At the PBEsol level, the step along [010] on the Al-terminated (100) surface of RuAl in Pm-3m (unreconstructed, one layer high, from the vicinal (501) surface with terraces 14.9 Å wide, second lowest-energy edge termination in PBEsol at midway chemical potentials, whose least coordinated atom is Al with 8 neighbours, with 0.5 fewer Al atoms per period than the crystal and its terraces would have, for the Al atom with 11 neighbours within 3.09 Å) shows a displacement Δz from the ideal bulk site along the outward normal of the vicinal surface of -0.03 Å and a mean bond strain with respect to the bulk crystal of -0.9 %.